DFT results

- bare Cu(111) surface, reaction Ru(EtCp)(dmpd) → Ru(dmpd)* + EtCp* (Ru(EtCp)(dmpd) = (2,4-dimethylpentadienyl)(ethylcyclopentadienyl)ruthenium) at a full inhibitor layer of butanethiol (bound by BuSH → C4H9S* + ½ H2; 6.1 per nm²), 1.48 nm² of surface per supercell: optB88-vdW//r²SCAN+rVV10 (remark: not checked against measurements; a surface atom is drawn up, over an unknown barrier; from a constrained structure, not a true saddle; its electronic state is in doubt) transition-state energy referenced to the reactants at infinite separation 3.33 eV, activation barrier from the adsorbed state 3.93 eV, transition-state destabilization by the inhibitor (positive if raised), inhibited minus uninhibited surface at their respective best sites 2.99 eV
- a-HfO2 (6.7 OH/nm²), reaction C5H10F3OSi* + H* → C5H11F3OSi at a full inhibitor layer of (dimethylamino)dimethyl(3,3,3-trifluoropropyl)silane (bound by SiMe2(C2H4CF3)(NMe2) + H* → SiC5H10F3* + C2H7N; 1.7 per nm²), 1.19 nm² of surface per supercell: transition-state theory on rev-vdW-DF2//r²SCAN+rVV10 (remark: r2SCAN+rVV10 missed its lab check on layers' densities and losses; one patch of a glass that a learned potential made) log10 of the net rate per site in s⁻¹ at 150 °C, ignoring competing reactions -3.5, log10 of the net rate per site in s⁻¹ at 250 °C, ignoring competing reactions 0.9, log10 of the net rate per site in s⁻¹ at 350 °C, ignoring competing reactions 3.8, log10 of the net rate per site in s⁻¹ at 450 °C, ignoring competing reactions 5.9
- methylated amorphous SiO2 (a model of SiOCH), with 2.8 Si-CH3 and 1.4 OH per nm², reaction Ru(tmm)(CO)3 → Ru(tmm)(CO)2* + CO (Ru(tmm)(CO)3 = tricarbonyl(trimethylenemethane)ruthenium) at a full inhibitor layer of bis(dimethylamino)dimethylsilane (bound by SiMe2(NMe2)2 + H* → SiC4H12N* + C2H7N; 0.7 per nm²), 1.45 nm² cell: HSE06-D3(BJ)//r²SCAN+rVV10 (remark: not checked against measurements; a spectator ligand has slipped on or left its metal; from a constrained structure, not a true saddle; one patch of a glass that a learned potential made; the constraint may raise the top; the slab may have a lower form; the true top may be higher) transition-state energy referenced to the reactants at infinite separation 1.86 eV, activation barrier from the adsorbed state 2.53 eV, transition-state destabilization by the inhibitor (positive if raised), inhibited minus uninhibited surface at their respective best sites 0.71 eV
- bare Ru(0001) surface, reaction Ir(MeCp)(chd) → Ir(MeCp)* + chd* (Ir(MeCp)(chd) = (1,3-cyclohexadiene)(methylcyclopentadienyl)iridium), 1.01 nm² of surface per supercell: r²SCAN+rVV10 (remark: this method missed its lab check on barriers; crowded by its periodic images; the saddle covers only part of the step) transition-state energy referenced to the reactants at infinite separation -2.17 eV
- clean TiN (100) facet, reaction [C7H6O]* + Ru(tmm)(CO)3 → [C7H6O]Ru(tmm)(CO)2* + CO (Ru(tmm)(CO)3 = tricarbonyl(trimethylenemethane)ruthenium) at a full inhibitor layer of benzaldehyde (bound by benzaldehyde → benzaldehyde*; 2.2 per nm²), 10 Pa gas pressure, 1.78 nm² cell: transition-state theory on r²SCAN+rVV10 (remark: not checked against measurements; a higher saddle may lie on the way; an unconfirmed saddle; its electronic state is in doubt; other bonds change too; with estimated vibrations) log10 of the net rate per site in s⁻¹ at 150 °C, ignoring competing reactions -16.6, log10 of the net rate per site in s⁻¹ at 250 °C, ignoring competing reactions -14.0, log10 of the net rate per site in s⁻¹ at 350 °C, ignoring competing reactions -12.1
- bare W(110) surface, reaction MoO2(acac)2 → C10H13MoO6* + H* (by C-H scission; MoO2(acac)2 = bis(acetylacetonato)dioxomolybdenum) at a full inhibitor layer of aniline (bound by aniline → C6H6N* + ½ H2; 2.7 per nm²), less one molecule per cell,, 10 Pa gas pressure, 1.48 nm² cell: transition-state theory on rev-vdW-DF2//r²SCAN+rVV10 (remark: not checked against measurements; assumes that the H is carried off; with estimated vibrations) log10 of the net rate per site in s⁻¹ at 150 °C, ignoring competing reactions 2.2, log10 of the net rate per site in s⁻¹ at 250 °C, ignoring competing reactions 3.9, log10 of the net rate per site in s⁻¹ at 350 °C, ignoring competing reactions 4.1
- amorphous MoO3 with 4.1 OH per nm² (a model of molybdenum's native oxide), carrying the product of O-H* + Mo(NMe2)4 → O-Mo(NMe2)3* + HNMe2, reaction Mo(NMe2)3* + H2 → MoH(NMe2)2* + HNMe2, 1.46 nm² of surface per supercell: r²SCAN+rVV10 (remark: not checked against measurements; a spin crossing wasn't calculated; its electronic state is in doubt; one patch of a glass that a learned potential made; the precursor's own reaction is doubtful) transition-state energy referenced to the reactants at infinite separation 0.93 eV
- bare Mo(110), reaction C3H9Si* → CH3* + C2H6Si* at a full inhibitor layer of chlorotrimethylsilane (bound by SiMe3Cl → SiC3H9* + Cl*; 2.0 per nm²), 1.54 nm² cell: transition-state theory on optB88-vdW//r²SCAN+rVV10 (remark: r2SCAN+rVV10 missed its lab check on layers' densities and losses; with estimated vibrations) E_a(forward, 250 °C) in the Arrhenius rate law 0.41 eV, log10[k₊ (s⁻¹)] for the forward reaction at 250 °C 9.1, log10 of the forward turnover frequency in s⁻¹ at 250 °C, neglecting the reverse reaction 9.1